Calculated properties

When the Ta$_{3}$Nb$_{2}$VC$_{6}$(010) surface (space group #12) (9.3 Å film) is calculated with PBEsol, the vacuum work function is 3.86 eV.
We ran r²SCAN+SOC on a S-on-Cl substitution (SCl) in Rb$_{2}$TcCl$_{6}$ (rubidium hexachlorotechnetate) (space group #225) (1 in 24) and found that its mean density of states in a window of roughly ±0.4 eV centred on E$_{F}$ is 0.739 states/eV per atom.
We ran r2SCAN on PdAgSn4 (space group P4/mmm) and found that its lattice parameter a is 4.684 Å, its lattice constant c is 6.582 Å, its mass density is 7.925 g/cm³, its mean NN distance is 2.839 Å and its minimum distance between any two atoms is 2.827 Å.
We ran r2SCAN on a neutral O vacancy in YCu3O4 (space group Pm-3n) (32-atom cell, from the pure elements) and found that its ΔE$_{f}$ is 2.72 eV.
When a Co-on-Cu substitution (CoCu) in La$_{5}$CuBi$_{3}$ (space group #193) (1 in 4) is calculated with BLYP (remark: doubtful), the mean density of states in a window of roughly ±0.4 eV centred on E$_{F}$ is 1.061 states/eV per atom and the total magnetic moment per cell is 0.025 Bohr magnetons.
We ran HISS on Zr$_{3}$Pd$_{3}$PtAs$_{4}$ (space group #8) and found that its calculated E$_{gap}$ is 1.01 eV.
We ran HSE06 on V substituting for In (6-fold site) in In3S4 (space group I41/amd) (1 in 12) (remark: doubtful: the k-mesh, or the interpolation on it, may be too coarse) and found that its total magnetic moment per cell is 1.873 Bohr magnetons.
When a (010) film of BeZnS2 (about 12 Å thick ({10-10} on the underlying hexagonal axes)) is calculated with HSE06, the calculated E$_{gap}$ is 4.26 eV.
When a neutral vacant I site (VI) (1-fold site) in MnI$_{4}$ (space group #2) (30-atom cell) is calculated with rVV10, the total magnetic moment per cell is 19 Bohr magnetons and the maximum local spin moment is 3.661 Bohr magnetons.
When AgBC$_{4}$N$_{4}$ (silver tetracyanoborate) (space group #215) is calculated with DD-r²SCANH, the calculated max. energy gap near E$_{F}$ is 8.172 eV and the calculated gap between the highest occupied and lowest unoccupied levels is 8.172 eV.
We ran r2SCAN on a neutral Zn antisite on the Cu site (ZnCu) in RuCuZn$_{2}$ (space group #12) (36-atom cell) and found that its mean density of states in a window of roughly ±0.4 eV centred on E$_{F}$ is 0.530 states/eV per atom.
We ran vdW-DF2 on K substituting for Li in Li2O (space group Fm-3m) (1 in 32) and found that its calculated max. energy gap near E$_{F}$ is 4.992 eV and its calculated gap between the highest occupied and lowest unoccupied levels is 4.992 eV. Experimentally, undoped Li2O (Fm-3m) has a band gap of 8.0 eV (single crystal).
We ran LDA on a Bi-on-Se substitution (BiSe) in ZnGa$_{2}$Se$_{4}$ (zinc selenogallate) (space group #111) (1 in 16) (remark: doubtful: the moment doesn't fit the electron count, so bands are partly filled on this k-mesh) and found that its total magnetic moment per cell is 0.744 Bohr magnetons and its maximum local spin moment is 0.270 Bohr magnetons.
We ran MS-PBEl on a two-dimensional crystal of TaGeTe$_{4}$ (space group #36) (2 layers) and found that its mean density of states in a window of roughly ±0.2 eV centred on E$_{F}$ is 0.440 states/eV per atom.
When Rb substituting for Ba in BaZnIn4 (space group P21/m) (1 in 4) is calculated with r2SCAN, the substitution energy is 1.49 eV.
We ran r2SCAN on a sheet of Si2Se and found that its EA is 4.65 eV.
We ran r²SCAN+rVV10 on a neutral C interstitial in Y4GeBiSe2 (space group P2/m) (32-atom cell) and found that its mean density of states in a window of roughly ±0.4 eV centred on E$_{F}$ is 0.278 states/eV per atom.
We ran vdW-DF3-opt1 on Au substituting for Pd in PdCu4 (space group C2/m) (1 in 6) and found that its mean density of states in a window of roughly ±0.4 eV centred on E$_{F}$ is 0.318 states/eV per atom.
When a neutral vacant Sb site (VSb) (site 7 of 7) in InGa$_{5}$AlSb$_{7}$ (space group #8) (28-atom cell, from the pure elements) is calculated with N12 (remark: doubtful: it includes the strain energy of another functional's geometry), the ΔE$_{f}$ is 2.81 eV.
When SrPtH$_{4}$ (space group #71) is calculated with vdW-DF3-opt1, the V/N is 11.8 Å³ per atom.
We ran LDA on a (10-10) film of MgPd3Cu2 (about 7 Å thick ({211} on the underlying cubic axes)) and found that its vacuum work function is 5.04 eV.
We ran r2SCAN on the Pt$_{2}$ZnGe$_{2}$(0001) surface (space group #164) (10.3 Å film) and found that its mean NN distance is 2.573 Å, its film thickness (nucleus to nucleus) is 8.515 Å and its minimum distance between any two atoms is 2.529 Å.
We ran PBEsol+D3 on the (10-11) surface of MgZn2N2 (space group P-3m1) (12.8 Å film) (remark: doubtful: it includes the strain energy of another functional's geometry) and found that its specific surface energy is 1.81 J m⁻².
When a neutral vacant Ga site (VGa) in ordered In$_{0.25}$Ga$_{0.5}$Al$_{0.25}$Sb (space group #115) (32-atom cell, from the pure elements) is calculated with r2SCAN, the ΔE$_{f}$ is 2.49 eV.
We ran r2SCAN on a neutral vacant Ag site (VAg) in CoAgCu$_{5}$ (space group #107) (35-atom cell) and found that its average displacement of first-nearest-neighbor atoms away from the defect site is -0.082 Å and its greatest distance moved by any host atom is 0.281 Å.
We ran PBEsol on Ge_Al (next to 6 Al, 1 Co, 1 Cu and 3 Rh) in RhCoCu2Al6 (space group P3m1, trigonal) (1 in 18) and found that its substitution energy is 0.37 eV.
We ran LDA on a neutral vacant Ge site (VGe) (next to 4 Si) in ordered Si$_{0.5}$Ge$_{0.5}$ (space group #146) (32-atom cell, Si-rich) (remark: doubtful: it includes the strain energy of another functional's geometry) and found that its ΔE$_{f}$ is 1.87 eV.
We ran r2SCAN on the ZnGaSnSb$_{3}$(010) surface (space group #44) (8.9 Å film) and found that its EA is 4.42 eV.
When a Rh-on-Ca substitution (RhCa) in CaF$_{2}$ (calcium difluoride) (space group #225) (1 in 8) is calculated with WC, the total magnetic moment per cell is 3 Bohr magnetons and the maximum local spin moment is 2.235 Bohr magnetons.
We ran r2SCAN on a neutral Ca antisite on the Sr site (CaSr) (site 3 of 5) in Sr$_{14}$CaMg (space group #123) (32-atom cell) and found that its mean density of states in a window of roughly ±0.4 eV centred on E$_{F}$ is 1.197 states/eV per atom.
We ran PBEsol on LaSc2NO2 (space group P-3m1) and found that its lowest zone-center optical phonon frequency (negative if imaginary) is 128.8 cm-1.
When the ZrFeSb(11$\bar{2}$0) surface (space group #186) (6.5 Å film) is calculated with r2SCAN (remark: doubtful), the specific surface energy is 1.31 J m⁻².